[DFT-PBEsol] α-cristobalite SiO2(101) with 4.9 single silanols per nm², band of the C-C stretch of CH3 bonded to C (mixed with the C-C stretch of CH2 bonded to C and Si; one mode per cell) at the reacting site after the step O-H* + Si(nPr)Cl3 → O-Si(nPr)Cl2* + HCl, 1.6 nm² cell (remark: not checked against measurements; the product may have lower forms; rough, from few k-points): infrared intensity (per cell, summed over both in-plane directions) = 13 km/mol